According to r2SCAN+rVV10, La3PS2 in Immm has a hyperbolic spectral bandwidth Δ(ħω) of 0.00 eV and a mean imaginary part of the interband dielectric function from 800 to 2500 nm of 1.5.

According to r²SCAN, Ag1 Al2 Ba1 Mg1 in Imm2, orthorhombic (remark: metallic, and in good metals electrons carry most of the heat) has a B/G of 1.78, a v_l of 4.43 km s⁻¹, a shear-wave speed c_s of 2.51 km s⁻¹, a Debye sound velocity v_D of 2.79 km s⁻¹, a Θ_D of 284 K and a minimum lattice thermal conductivity of 0.61 W/(m K).

At the r2SCAN+rVV10 level, Fr1 K3 Te2 in Pmc2_1, orthorhombic shows an average volume of francium atoms by Bader partitioning of 47.1 Å3, an average volume of potassium atoms by Bader partitioning of 25.3 Å3 and an average volume of tellurium atoms by Bader partitioning of 68.0 Å3.

At the r²SCAN level, Ga3 La1 Ru1 in Pm-3m, cubic shows a formation energy from the elements of -0.57 eV per atom.